CaCd₂As₂ (space group P-3m1), -1.5% biaxial strain in the (0001) plane by DFT (r2SCAN) => lowest optical phonon at the zone centre (negative if imaginary) 65.24 cm⁻¹
tetragonal rutile tin(IV) oxide, +3% biaxial strain in the (001) plane by rigid-ion Morse (force field) => lowest optical phonon at the zone centre (negative if imaginary) 165.2 cm⁻¹
t-zirconium oxide, +2.4% biaxial strain in the (001) plane by CHGNet 0.3.0 (machine-learned potential) => lowest optical phonon at the zone centre (negative if imaginary) -99.83 cm⁻¹
hexagonal diamond elemental silicon (space group P6₃/mmc), +3% biaxial strain in the (0001) plane by optB86b-vdW => lowest optical phonon at the zone centre (negative if imaginary) 98.37 cm⁻¹
ordered W₀.₅Mo₀.₅ (space group Cmmm) by DFT (LDA) => lowest optical phonon at the zone centre (negative if imaginary) 144.5 cm⁻¹
vacancy-ordered double perovskite cesium hexaiodostannate(IV), -2% biaxial strain in the (001) plane by PET-MAD-S 1.6+D3(BJ) (machine-learned potential) => lowest optical phonon at the zone centre (negative if imaginary) 10.58 cm⁻¹
alpha-tin(II) oxide (space group P4/nmm) by optB86b-vdW => lowest optical phonon at the zone centre (negative if imaginary) 112.0 cm⁻¹
BaSiO₂S (space group P4/mmm) by MACE-MPA-0 (machine-learned potential) => lowest optical phonon at the zone centre (negative if imaginary) -502.8 cm⁻¹
MgCNi₃ (space group Pm-3m) by DFT (PBE) => lowest optical phonon at the zone centre (negative if imaginary) 139.1 cm⁻¹
Al₂GaAs₃ (space group I-4m2), +1% biaxial strain in the (110) plane by DFT (LDA) => lowest optical phonon at the zone centre (negative if imaginary) 79.14 cm⁻¹
TaW2CN2 (space group P3m1) by PET-OMat-S (machine-learned potential) => lowest optical phonon at the zone centre (negative if imaginary) 99.21 cm⁻¹
YLuCl₆ (space group C2) by PBE+D3(BJ) => lowest optical phonon at the zone centre (negative if imaginary) 49.02 cm⁻¹
TaIrCoNi (space group Pmmm) by DFT (PBEsol) => lowest optical phonon at the zone centre (negative if imaginary) 126.7 cm⁻¹
hcp Ni (space group P63/mmc), +1.6% uniaxial strain along [1-100], other dimensions held by MACE-MPA-0 (machine-learned potential) => lowest optical phonon at the zone centre (negative if imaginary) 132.3 cm⁻¹
akimotoite (magnesium metasilicate) (space group R-3), +2% uniaxial strain along [0001] by DFT (PBEsol) => lowest optical phonon at the zone centre (negative if imaginary) 264.7 cm⁻¹
PbSiCTe (space group R3m) by DFT (LDA) => lowest optical phonon at the zone centre (negative if imaginary) 53.69 cm⁻¹